Calculated properties

Crystal & Symmetry & System & Method & Remark & Result \\
\hline
AlAuSe2 & P3m1 & - & RPBE+D3 & - & N(E) within ~0.2 eV of E_F 0.222 states/eV per atom; average Fermi velocity 2.388 10⁵ m/s \\
L12 scandium trialuminide & - & - & PBEsol & - & N(E) within ~0.2 eV of E_F 0.314 states/eV per atom \\
TiZrSi4 & Amm2 & +1% biaxial strain in the (001) plane & PBEsol & - & N(E) within ~0.2 eV of E_F 0.251 states/eV per atom \\
Ru3Si & Fm-3m & - & revPBE & - & N(E) within ~0.2 eV of E_F 1.283 states/eV per atom; average Fermi velocity 2.429 10⁵ m/s; spin polarisation in the vicinity of the Fermi level 8.06 %; maximum site-projected spin moment 0.991 μ_B \\
NbRuO4 & Cmmm & +2.4% biaxial strain in the (001) plane & LDA & - & N(E) within ~0.2 eV of E_F 0.587 states/eV per atom; spin polarisation in the vicinity of the Fermi level -28.09 %; maximum site-projected spin moment 0.693 μ_B \\
PdHf2 & I4/mmm & - & PBE+SOC & - & N(E) within ~0.2 eV of E_F 0.600 states/eV per atom; average Fermi velocity 4.683 10⁵ m/s \\
potassium triiodomercurate (KHgI3) & Pm-3m & - & PBEsol & - & N(E) within ~0.2 eV of E_F 0.242 states/eV per atom \\
PbSi4 & R3m & - & WC & - & N(E) within ~0.2 eV of E_F 0.146 states/eV per atom \\
BaZrIn6 & P4/mmm & +2% uniaxial strain along [001], other dimensions held & revPBE & - & N(E) within ~0.2 eV of E_F 0.552 states/eV per atom; energy relative to the unstrained structure 2.307 meV/atom; applied uniaxial stress (σ > 0 for tension) 1.185 GPa \\
FeCo3 & Pm-3m & on the lattice of Pt3Fe & PBE & doubtful: the average over energy may be far from the value at the Fermi level itself, and can even change the other way & N(E) within ~0.2 eV of E_F 1.280 states/eV per atom \\
SnIn2CuO6 & P-6m2 & - & revPBE & - & N(E) within ~0.2 eV of E_F 0.225 states/eV per atom; maximum site-projected spin moment 0.520 μ_B \\
Fe2CoPd & P4/mmm & +1.5% shear strain between [100] and [001] & PBEsol & - & N(E) within ~0.2 eV of E_F 0.971 states/eV per atom; average Fermi velocity 3.577 10⁵ m/s; spin polarisation in the vicinity of the Fermi level -64.64 %; maximum site-projected spin moment 2.709 μ_B; energy relative to the unstrained structure 1.069 meV/atom; τ 1.856 GPa \\
NbTi2N3 & P-3m1 & +2.4% biaxial strain in the (0001) plane, other dimensions held & rSCAN & - & N(E) within ~0.2 eV of E_F 0.498 states/eV per atom \\
Ti2NbTaSi4 & Pmmm & at 2.5 GPa & PBE & - & N(E) within ~0.2 eV of E_F 0.535 states/eV per atom \\
Ba3N & P63/mcm & -0.5% uniaxial strain along [0001] & PBE & - & N(E) within ~0.2 eV of E_F 0.770 states/eV per atom; energy relative to the unstrained structure 0.226 meV/atom; applied uniaxial stress (σ > 0 for tension) -0.244 GPa \\
MnCdTe2 & P-3m1 & - & r2SCAN & - & N(E) within ~0.2 eV of E_F 0.093 states/eV per atom; spin polarisation in the vicinity of the Fermi level 79.06 %; maximum site-projected spin moment 4.296 μ_B \\
HfOs & Pm-3m & -2% biaxial strain in the (111) plane & rev-vdW-DF2 & - & N(E) within ~0.2 eV of E_F 0.145 states/eV per atom; energy relative to the unstrained structure 17.90 meV/atom; average in-plane stress (σ_xx + σ_yy)/2 (tensile > 0) -8.675 GPa \\
tantalum disulfide (TaS2) & R-3m & - & LDA & - & N(E) within ~0.2 eV of E_F 0.466 states/eV per atom; average Fermi velocity 5.520 10⁵ m/s \\
Pd2GeSi & P21/m & - & r2SCAN & - & N(E) within ~0.2 eV of E_F 0.271 states/eV per atom \\
Sn2AuPd & P-3m1 & - & PBEsol & - & N(E) within ~0.2 eV of E_F 0.358 states/eV per atom; average Fermi velocity 9.466 10⁵ m/s \\
SrSn2As2 & R-3m & on the lattice of NaSn2As2 & PBEsol & doubtful & N(E) within ~0.2 eV of E_F 0.106 states/eV per atom \\
Ni6PtFe & P4/mmm & +1% biaxial strain in the (110) plane & rSCAN & - & N(E) within ~0.2 eV of E_F 1.021 states/eV per atom; spin polarisation in the vicinity of the Fermi level -68.28 %; maximum site-projected spin moment 3.106 μ_B \\
NiAs-type cobalt arsenide & - & - & PBEsol & - & N(E) within ~0.2 eV of E_F 0.624 states/eV per atom; average Fermi velocity 4.879 10⁵ m/s \\
beta-tin Si & I41/amd & - & PBE+D3(BJ) & - & N(E) within ~0.2 eV of E_F 0.342 states/eV per atom; average Fermi velocity 12.63 10⁵ m/s \\